Calculated properties

## YTb2Cs3Se6 (space group C2/m, No. 12)
r2SCAN+rVV10 results
remark: 4f levels left out
energy above hull (E_hull): 2 meV per atom
crystal density: 5.52 g/cm³